amorphous Si3N4 with 4.3 NH2 and 4.3 NH per nm², etch step (*N)2(*NH)Si(NH2) + HCl(g) → (*N)2(*NH)SiCl + NH3(g) (HCl replacing NH2), at the Si that starts bonded to N at 1.71, N at 1.71, N at 1.81 and N at 1.85 Å, whose 1.71 Å bond breaks, 1.16 nm² cell by RPBE//r2SCAN+rVV10 (remark: not checked against measurements; a proton is already shared or passed in the adsorbed state; one patch of a glass that a learned potential made; one site of one small amorphous model; the surface is metastable, as it has a lower form) → adsorption energy before reaction (negative if bound) -0.65 eV
bare anatase TiO$_2$(101), reaction AlMe3 → AlMe2* + Me* (dissociative adsorption), cell area 1.16 nm² by rev-vdW-DF2//r2SCAN+rVV10 (remark: not checked against measurements) → adsorption energy before reaction (negative if bound) -1.42 eV, reaction energy (from the separated reactants to the product) -1.57 eV, reaction energy (from the separated reactants to the product, at the best site found) -1.64 eV
($\bar{1}$11) surface of HfF$_4$, ligand transfer F* + HCl → Cl* + HF, which hands Cl to a top Hf atom (originally bonded to 6 F), 1.78 nm² supercell by HSE06-D3(BJ)//r2SCAN+rVV10 (remark: not checked against measurements) → adsorption energy before reaction (negative if bound) -0.42 eV, reaction energy (from the separated reactants to the separated products) 0.13 eV, reaction energy (from the separated reactants to the adsorbed products, before desorption) -0.15 eV, desorption energy of the gaseous product 0.28 eV
germanium (100)-(2×1) surface whose dimers each carry one OH and one H, with OH always on the same side of the row, etch step (*Ge)2(*GeH)Ge(OH) + HBr(g) → (*Ge)2(*GeH)GeBr + H2O(g) (HBr replacing OH), the Ge atom with initial neighbours O 1.80 Å, Ge 2.44 Å, Ge 2.45 Å, Ge 2.52 Å, cleaving its 1.80 Å bond, 1.28 nm² slab cell by rev-vdW-DF2//r2SCAN+rVV10 (remark: not checked against measurements; a proton is already shared or passed in the adsorbed state) → adsorption energy before reaction (negative if bound) -1.01 eV